Within r2SCAN+D3(BJ)-ATM, the monoclinic barium bismuth oxyborate (110) surface [C2/m] (9.5 Å film) is found to have a specific surface energy of 0.9 J/m2. Within HSEsol, the hexagonal Sc3NiGa3Ge2 (10-10) surface [P-62m] (11.4 Å film) is found to have a mean density of states in a window of roughly ±0.2 eV centred on EF of 0.192 states/eV per atom. Ni_Co (next to 12 Co) in hexagonal Co3Zn [P-6m2] (16.7% Ni) was studied in HSE06, where its mean density of states in a window of roughly ±0.4 eV centred on EF equals 0.334 states/eV per atom, its spin polarization near the Fermi level equals -34.60 %, its net μ_spin per cell equals 10.12 μ_B and its maximum site-projected spin moment equals 2.142 μ_B. Within PBEsol, the tetragonal Hf2CrIn (110) surface [P4/mmm] (6.9 Å film) is found to have a specific surface energy of 1.9 J/m2. cubic Mn2CoSn [F-43m] was studied in LDA (remark: doubtful), where its mean density of states in a window of roughly ±0.2 eV centred on EF equals 1.091 states/eV per atom, its mean Fermi velocity ⟨vF⟩ equals 1.009 10⁵ m/s, its spin polarization near the Fermi level equals 85.77 % and its maximum site-projected spin moment equals 2.717 μ_B. the orthorhombic HfSiC2 (010) surface [Pmc21] (18.6 Å film) was studied in LDA (remark: doubtful: it includes the strain energy of another functional's geometry), where its specific surface energy equals 2.4 J/m2. monoclinic Ca4AgPd3Zn2 [C2] was studied in r2SCAN, where its volume equals 22 Å³/atom. Within GAM, Au_Zn in tetragonal TiZnIn2 [P4/mmm] (1 in 8) is found to have a mean density of states in a window of roughly ±0.4 eV centred on EF of 0.444 states/eV per atom.